Computed values

At the DFT-r2SCAN level, monoclinic Be5NbO6 (C2/m) (remark: doubtful: a missing or small moment may come from starting with too little spin, or none) shows a calculated electronic band gap of 0.00 eV.
At the optB86b-vdW level, tetragonal LiAgB2Se4 (I-4) shows a volume of 18.5 Å^3/atom.